TaV3O10 in P1; PET-OMat-S+D3(BJ) (machine-learned potential); cell volume per atom: 10.9 Å³ per atom